Calculated properties

Task: estimate the r²SCAN result for In8BiAs7 (F-43m).
Answer: formation energy per atom -0.3 eV per atom

Task: estimate the r2SCAN+U result for Y2CrO6 (I-42m, tetragonal).
Answer: formation energy per atom -3.0 eV per atom

Q: What does Boltzmann equation in r2SCAN+U give for Ba2Cu7(AsO4)6 (P-1)?
A: The coherence fraction κ_C/κ_L at 300 K (r2SCAN+U, BTE) is 23.19 % and the mean relative phonon linewidth at 300 K (BTE, r2SCAN+U) is 2.68 %.

Task: estimate the r2SCAN+rVV10 result for rhombohedral LaWN3.
Answer: shear elastic modulus 60 GPa and Young's modulus E 163 GPa

Task: estimate the r2SCAN+U result for GaV2O6 (Cm, monoclinic).
Answer: net magnetization 0.0 μ_B/atom

Q: What does r²SCAN give for MgCdZn2O4 (Pmn21)?
A: The mass density is 5.38 g/cm³, the energy relative to competing phases is 51 meV/atom and the E_coh per atom is 3.96 eV per atom.

Q: What does r²SCAN give for LaNb8O14 (Pbam, orthorhombic)?
A: The net magnetization is 0.0 μ_B/atom.

Task: estimate the r²SCAN result for Hf3SiN (Cmcm, orthorhombic).
Answer: width of the photon-energy interval showing hyperbolic behaviour 0.00 eV, metric chroma (C*) 4, L* value 75, CIE a* 0.00, b* color value (+ yellow, − blue) 4 and plasma energy (minimum over polarisation directions) 2.58 eV

Task: estimate the r²SCAN result for the (001) surface plane of Li5YS4 (P2/m, monoclinic).
Answer: γ_surf 0.4 J m-2

Task: estimate the r²SCAN result for K3Cd2SbO6 (C2/m, monoclinic).
Answer: mass density 5.28 g/cm³, energy relative to competing phases -37 meV/atom and E_coh per atom 3.64 eV per atom

Q: What does an independent-particle absorption spectrum (r2SCAN+rVV10, shifted to HSE06's gap) give for chalcopyrite AgGaS2 (I-42d, tetragonal)?
A: The calculated absorption onset offset E_onset − E_g is 0.14 eV, the Δn(589 nm) is 0.041 and the optical constant n at 589 nm is 2.61.
Experiment gives it a size of the birefringence of 0.054 (at 10600 nm) and a refractive index of 2.4 (chalcopyrite, mid-infrared).

Task: estimate the r2SCAN0 result for La2Si3O9 (P63/m, hexagonal).
Answer: volume 14 Å3/atom

Q: What does r²SCAN give for Ta3S4 (P63/m, hexagonal)?
A: The shear elastic modulus is 57 GPa and the Young's modulus E is 143 GPa.

Q: What does r²SCAN give for Pd5Te2 (C2/m, monoclinic)?
A: The plasma energy (minimum over polarisation directions) is 3.09 eV and the intermediate-to-maximum principal plasma frequency ratio is 0.94.

Q: What does r²SCAN give for BaSi4O9 (P321)?
A: The phonon MFP at 50% of cumulative κ_L at 300 K from the Boltzmann transport equation with r2SCAN is 19.4 nm and the proportion of heat-carrying phonon scattering due to four-phonon interactions in an r2SCAN BTE calculation at 300 K is 6.6 %.

Q: What does perturbation theory (r2SCAN) give for Lu2TeS2 (Immm, orthorhombic)?
A: The electronic relative permittivity ε_el provided to AMSET is 6.6.

Q: What does r²SCAN give for the (010) surface plane of MnAu3Al (P21/m, monoclinic)?
A: The workfunction is 4.8 eV.

Q: What does r²SCAN give for HfW7 (P4/mmm, tetragonal)?
A: The λ⟨ω²⟩ (r2SCAN) is 79 meV² and the α²F-weighted log-average phonon energy from r2SCAN is 18.1 meV.

Q: What does r²SCAN give for the (100) surface of rutile MgF2 (P42/mnm)?
A: The γ_surf is 0.9 J m-2.

Task: estimate the r2SCAN+rVV10 result for Mg2Ge2As3P (C2).
Answer: mass density 3.93 g/cm³, energy relative to competing phases 17 meV/atom and E_coh per atom 3.42 eV per atom

Task: estimate the r²SCAN result for Sc2Te3 (R-3c, rhombohedral).
Answer: mass density 5.14 g/cm³, energy relative to competing phases 36 meV/atom and E_coh per atom 4.38 eV per atom
Experimentally, Sc2Te3 (hexagonal) has a density of 5.29 g/cm³ (298 K). Experimentally, Sc2Te3 (phase not stated) has a cohesive energy of 4.38 eV per atom (heats of formation).

Q: What does r²SCAN give for Sc3Ru3BP2 (P-62m, hexagonal)?
A: The r2SCAN resistivity of a square wire of width 8 nm at 300 K, including any spin-orbit correction is 20.2 μΩ·cm, the r2SCAN Drude scattering time τ of electrons at 300 K, including any SOC correction is 18.6 fs, the phonon-limited resistivity at 77 K from the Ziman formula (r2SCAN, including any spin-orbit correction) is 4.13 μΩ·cm, the plasma energy ħω_p calculated with r2SCAN, including any SOC shift is 2.66 eV, the temperature coefficient of the phonon-limited resistivity at 300 K (r2SCAN, with any spin-orbit correction) is 0.400 % per K and the ρ_max/ρ_min over directions (r2SCAN, SOC-corrected where applicable) is 14.17.

Q: What does r²SCAN give for the (001) surface plane of CuGe2As3 (Cc, monoclinic)?
A: The γ_surf is 0.7 J m-2.

Task: estimate the r2SCAN with independent particles and HSE06's gap result for Bi2MgSnO6 (R3, rhombohedral) (gap: HSE06, wavelength: 589, thickness: 500).
Answer: spread in the absorption edge across light polarizations 0.00 eV, α(589 nm) 0.00 per μm, photovoltaic efficiency limit for an absorber thickness of 500 nm 0.0 %, IPA optical dielectric constant 4.86 and Abbe number 23.6